Computed values

Formula  Symmetry  Case  Theory  Remark  Result
Ta3Sn  Pm-3n  r2SCAN structure  LAK + Boltzmann transport with a constant mean free path  the same calculation in r2SCAN missed its lab check  ordinary weak-field Hall coefficient at 295 K (negative if electron-like) 3.50 ×10⁻¹⁰ m³/C
YZnAl  P63/mmc  r2SCAN structure  r2SCAN + SOC + Boltzmann transport with a constant relaxation time  the same calculation in r2SCAN missed its lab check on Hall coefficients for a constant mean free path  ordinary weak-field Hall coefficient at 295 K (negative if electron-like) (field along a) 1.08 ×10⁻¹⁰ m³/C; ordinary weak-field Hall coefficient at 295 K (negative if electron-like) (field along c) 3.01 ×10⁻¹⁰ m³/C; ordinary weak-field Hall coefficient at 295 K (negative if electron-like) (averaged over directions) 1.72 ×10⁻¹⁰ m³/C
FeB-type hafnium monosilicide  -  r2SCAN structure, axes b < c < a  PBEsol + Boltzmann transport with a constant relaxation time  the same calculation in r2SCAN missed its lab check on Hall coefficients for a constant mean free path  ordinary weak-field Hall coefficient at 295 K (negative if electron-like) (field along a) -14.3 ×10⁻¹⁰ m³/C; ordinary weak-field Hall coefficient at 295 K (negative if electron-like) (field along b) -24.0 ×10⁻¹⁰ m³/C; ordinary weak-field Hall coefficient at 295 K (negative if electron-like) (field along c) -10.7 ×10⁻¹⁰ m³/C; ordinary weak-field Hall coefficient at 295 K (negative if electron-like) (averaged over directions) -16.3 ×10⁻¹⁰ m³/C
Rh₂Sb  Pnma  r2SCAN structure, axes b < a < c  HSE06 + Boltzmann transport with a constant mean free path  the same calculation in r2SCAN missed its lab check  ordinary weak-field Hall coefficient at 295 K (negative if electron-like) (field along a) 0.574 ×10⁻¹⁰ m³/C; ordinary weak-field Hall coefficient at 295 K (negative if electron-like) (field along b) 9.88 ×10⁻¹⁰ m³/C; ordinary weak-field Hall coefficient at 295 K (negative if electron-like) (field along c) 4.16 ×10⁻¹⁰ m³/C; ordinary weak-field Hall coefficient at 295 K (negative if electron-like) (averaged over directions) 4.87 ×10⁻¹⁰ m³/C
Lu₄Ni₁₃C₄  Cmmm  r2SCAN structure, axes c < a < b  PBEsol + Boltzmann transport with a constant relaxation time  the same calculation in r2SCAN missed its lab check on Hall coefficients for a constant mean free path; a component's sign depends on the scattering that is assumed  ordinary weak-field Hall coefficient at 295 K (negative if electron-like) (field along a) 2.11 ×10⁻¹⁰ m³/C; ordinary weak-field Hall coefficient at 295 K (negative if electron-like) (field along b) 9.43 ×10⁻¹⁰ m³/C; ordinary weak-field Hall coefficient at 295 K (negative if electron-like) (field along c) 2.18 ×10⁻¹⁰ m³/C; ordinary weak-field Hall coefficient at 295 K (negative if electron-like) (averaged over directions) 4.57 ×10⁻¹⁰ m³/C
Mg2Au  Pnma  r2SCAN structure, axes b < a < c  LAK + Boltzmann transport with a constant relaxation time  the same calculation in r2SCAN missed its lab check on Hall coefficients for a constant mean free path; a component's sign depends on the scattering that is assumed  ordinary weak-field Hall coefficient at 295 K (negative if electron-like) (field along a) 0.224 ×10⁻¹⁰ m³/C; ordinary weak-field Hall coefficient at 295 K (negative if electron-like) (field along b) 0.374 ×10⁻¹⁰ m³/C; ordinary weak-field Hall coefficient at 295 K (negative if electron-like) (field along c) 1.08 ×10⁻¹⁰ m³/C; ordinary weak-field Hall coefficient at 295 K (negative if electron-like) (averaged over directions) 0.559 ×10⁻¹⁰ m³/C
Sr₃Hg₂  P4/mbm  r2SCAN structure  PBEsol + Boltzmann transport with a constant relaxation time  the same calculation in r2SCAN missed its lab check on Hall coefficients for a constant mean free path; a lower, magnetic state may exist; the mean Hall coefficient's sign depends on the scattering that is assumed  ordinary weak-field Hall coefficient at 295 K (negative if electron-like) (field along a) 1.76 ×10⁻¹⁰ m³/C; ordinary weak-field Hall coefficient at 295 K (negative if electron-like) (field along c) 3.79 ×10⁻¹⁰ m³/C; ordinary weak-field Hall coefficient at 295 K (negative if electron-like) (averaged over directions) 2.44 ×10⁻¹⁰ m³/C
LiPdGa₂  Fm3̄m  r2SCAN structure  HSE06 + Boltzmann transport with a constant mean free path  the same calculation in r2SCAN missed its lab check  ordinary weak-field Hall coefficient at 295 K (negative if electron-like) 1.69 ×10⁻¹⁰ m³/C
rhodium silicide  Pnma  r2SCAN structure, axes b < a < c  PBEsol + Boltzmann transport with a constant mean free path  the same calculation in r2SCAN missed its lab check; the mean Hall coefficient's sign depends on the scattering that is assumed; so anisotropic that a polycrystal's value can lie far from the mean  ordinary weak-field Hall coefficient at 295 K (negative if electron-like) (field along a) 1.80 ×10⁻¹⁰ m³/C; ordinary weak-field Hall coefficient at 295 K (negative if electron-like) (field along b) -1.54 ×10⁻¹⁰ m³/C; ordinary weak-field Hall coefficient at 295 K (negative if electron-like) (field along c) -3.39 ×10⁻¹⁰ m³/C; ordinary weak-field Hall coefficient at 295 K (negative if electron-like) (averaged over directions) -1.04 ×10⁻¹⁰ m³/C
NiSi₂P₃  Imm2  r2SCAN structure, axes a < c < b  r2SCAN + Boltzmann transport with a constant mean free path  this method missed its lab check; so anisotropic that a polycrystal's value can lie far from the mean  ordinary weak-field Hall coefficient at 295 K (negative if electron-like) (field along a) 43.7 ×10⁻¹⁰ m³/C; ordinary weak-field Hall coefficient at 295 K (negative if electron-like) (field along b) 7.76 ×10⁻¹⁰ m³/C; ordinary weak-field Hall coefficient at 295 K (negative if electron-like) (field along c) 7.05 ×10⁻¹⁰ m³/C; ordinary weak-field Hall coefficient at 295 K (negative if electron-like) (averaged over directions) 19.5 ×10⁻¹⁰ m³/C
Y2CoGa8  P4/mmm  r2SCAN structure  HSE06 + Boltzmann transport with a constant mean free path  the same calculation in r2SCAN missed its lab check; so anisotropic that a polycrystal's value can lie far from the mean  ordinary weak-field Hall coefficient at 295 K (negative if electron-like) (field along a) -3.27 ×10⁻¹⁰ m³/C; ordinary weak-field Hall coefficient at 295 K (negative if electron-like) (field along c) -2.96 ×10⁻¹⁰ m³/C; ordinary weak-field Hall coefficient at 295 K (negative if electron-like) (averaged over directions) -3.17 ×10⁻¹⁰ m³/C
Lu₄C₇  P2₁/c  r2SCAN structure, axes a < c < b  LAK + Boltzmann transport with a constant relaxation time  the same calculation in r2SCAN missed its lab check on Hall coefficients for a constant mean free path; its Fermi surface is small, so slight doping could change this greatly; it has a gap, or nearly one, in some functional, so may be no metal; the mean Hall coefficient's sign depends on the scattering that is assumed; so anisotropic that a polycrystal's value can lie far from the mean  ordinary weak-field Hall coefficient at 295 K (negative if electron-like) (averaged over directions) -135 ×10⁻¹⁰ m³/C
ZrAu3  Pmmn  r2SCAN structure, axes a < c < b  PBEsol + Boltzmann transport with a constant relaxation time  the same calculation in r2SCAN missed its lab check on Hall coefficients for a constant mean free path; the mean Hall coefficient's sign depends on the scattering that is assumed; so anisotropic that a polycrystal's value can lie far from the mean  ordinary weak-field Hall coefficient at 295 K (negative if electron-like) (field along a) -3.34 ×10⁻¹⁰ m³/C; ordinary weak-field Hall coefficient at 295 K (negative if electron-like) (field along b) -1.25 ×10⁻¹⁰ m³/C; ordinary weak-field Hall coefficient at 295 K (negative if electron-like) (field along c) -1.54 ×10⁻¹⁰ m³/C; ordinary weak-field Hall coefficient at 295 K (negative if electron-like) (averaged over directions) -2.04 ×10⁻¹⁰ m³/C
RuAl₆  Cmcm  r2SCAN structure, axes b < a < c  r2SCAN + Boltzmann transport with a constant relaxation time  this method missed its lab check on Hall coefficients for a constant mean free path; a component's sign depends on the scattering that is assumed; so anisotropic that a polycrystal's value can lie far from the mean  ordinary weak-field Hall coefficient at 295 K (negative if electron-like) (field along a) 0.678 ×10⁻¹⁰ m³/C; ordinary weak-field Hall coefficient at 295 K (negative if electron-like) (field along b) 8.86 ×10⁻¹⁰ m³/C; ordinary weak-field Hall coefficient at 295 K (negative if electron-like) (field along c) 20.8 ×10⁻¹⁰ m³/C; ordinary weak-field Hall coefficient at 295 K (negative if electron-like) (averaged over directions) 10.1 ×10⁻¹⁰ m³/C
L21 YAg₂In  -  r2SCAN structure  r2SCAN + SOC + Boltzmann transport with a constant relaxation time  the same calculation in r2SCAN missed its lab check on Hall coefficients for a constant mean free path; the mean Hall coefficient's sign depends on the scattering that is assumed  ordinary weak-field Hall coefficient at 295 K (negative if electron-like) -0.855 ×10⁻¹⁰ m³/C
Y3Ir  Pnma  r2SCAN structure, axes c < a < b  LAK + Boltzmann transport with a constant mean free path  the same calculation in r2SCAN missed its lab check; a component's sign depends on the scattering that is assumed  ordinary weak-field Hall coefficient at 295 K (negative if electron-like) (field along a) 2.13 ×10⁻¹⁰ m³/C; ordinary weak-field Hall coefficient at 295 K (negative if electron-like) (field along b) -3.10 ×10⁻¹⁰ m³/C; ordinary weak-field Hall coefficient at 295 K (negative if electron-like) (field along c) -3.09 ×10⁻¹⁰ m³/C; ordinary weak-field Hall coefficient at 295 K (negative if electron-like) (averaged over directions) -1.35 ×10⁻¹⁰ m³/C
B2 RhGa  Pm-3m  -  RPBE + Boltzmann transport with electron-phonon scattering  the same calculation in r2SCAN missed its lab check on Hall coefficients for a constant mean free path  ordinary weak-field Hall coefficient at 295 K (negative if electron-like) 0.771 ×10⁻¹⁰ m³/C; phonon-limited Hall mobility at 295 K 5.3 cm²/(V s)
SrPd2Bi2  P4/nmm  r2SCAN structure  HSE06 + Boltzmann transport with a constant mean free path  the same calculation in r2SCAN missed its lab check; without dispersion, so weakly bound layers or chains may lie too far apart; a component's sign depends on the scattering that is assumed; so anisotropic that a polycrystal's value can lie far from the mean  ordinary weak-field Hall coefficient at 295 K (negative if electron-like) (field along a) 3.65 ×10⁻¹⁰ m³/C; ordinary weak-field Hall coefficient at 295 K (negative if electron-like) (field along c) 1.43 ×10⁻¹⁰ m³/C; ordinary weak-field Hall coefficient at 295 K (negative if electron-like) (averaged over directions) 2.91 ×10⁻¹⁰ m³/C
LaPtAl  Pnma  r2SCAN structure, axes b < a < c  r2SCAN + Boltzmann transport with a constant relaxation time  this method missed its lab check on Hall coefficients for a constant mean free path; the mean Hall coefficient's sign depends on the scattering that is assumed  ordinary weak-field Hall coefficient at 295 K (negative if electron-like) (field along a) 11.7 ×10⁻¹⁰ m³/C; ordinary weak-field Hall coefficient at 295 K (negative if electron-like) (field along b) -10.6 ×10⁻¹⁰ m³/C; ordinary weak-field Hall coefficient at 295 K (negative if electron-like) (field along c) 5.89 ×10⁻¹⁰ m³/C; ordinary weak-field Hall coefficient at 295 K (negative if electron-like) (averaged over directions) 2.33 ×10⁻¹⁰ m³/C
titanium diphosphide  Pnma  r2SCAN structure, axes b < a < c  r2SCAN + Boltzmann transport with a constant relaxation time  this method missed its lab check on Hall coefficients for a constant mean free path; so anisotropic that a polycrystal's value can lie far from the mean  ordinary weak-field Hall coefficient at 295 K (negative if electron-like) (field along a) 7.39 ×10⁻¹⁰ m³/C; ordinary weak-field Hall coefficient at 295 K (negative if electron-like) (field along b) -20.5 ×10⁻¹⁰ m³/C; ordinary weak-field Hall coefficient at 295 K (negative if electron-like) (field along c) -7.38 ×10⁻¹⁰ m³/C; ordinary weak-field Hall coefficient at 295 K (negative if electron-like) (averaged over directions) -6.82 ×10⁻¹⁰ m³/C
Zr₂NiP  P2₁/m  r2SCAN structure, axes b < a < c  PBEsol + Boltzmann transport with a constant mean free path  the same calculation in r2SCAN missed its lab check; so anisotropic that a polycrystal's value can lie far from the mean  ordinary weak-field Hall coefficient at 295 K (negative if electron-like) (averaged over directions) -0.305 ×10⁻¹⁰ m³/C
Ni3Sn-type Mg₀.₇₅Cd₀.₂₅  -  r2SCAN structure  LAK + Boltzmann transport with a constant relaxation time  the same calculation in r2SCAN missed its lab check on Hall coefficients for a constant mean free path  ordinary weak-field Hall coefficient at 295 K (negative if electron-like) (field along a) 2.35 ×10⁻¹⁰ m³/C; ordinary weak-field Hall coefficient at 295 K (negative if electron-like) (field along c) 1.21 ×10⁻¹⁰ m³/C; ordinary weak-field Hall coefficient at 295 K (negative if electron-like) (averaged over directions) 1.97 ×10⁻¹⁰ m³/C
TaIrSi  Pnma  r2SCAN structure, axes b < a < c  r2SCAN + SOC + Boltzmann transport with a constant relaxation time  the same calculation in r2SCAN missed its lab check on Hall coefficients for a constant mean free path; a component's sign depends on the scattering that is assumed  ordinary weak-field Hall coefficient at 295 K (negative if electron-like) (field along a) -9.06 ×10⁻¹⁰ m³/C; ordinary weak-field Hall coefficient at 295 K (negative if electron-like) (field along b) -4.22 ×10⁻¹⁰ m³/C; ordinary weak-field Hall coefficient at 295 K (negative if electron-like) (field along c) -33.1 ×10⁻¹⁰ m³/C; ordinary weak-field Hall coefficient at 295 K (negative if electron-like) (averaged over directions) -15.4 ×10⁻¹⁰ m³/C
B2 ZrRu  Pm3̄m  r2SCAN structure  LAK + Boltzmann transport with a constant relaxation time  the same calculation in r2SCAN missed its lab check on Hall coefficients for a constant mean free path  ordinary weak-field Hall coefficient at 295 K (negative if electron-like) 3.88 ×10⁻¹⁰ m³/C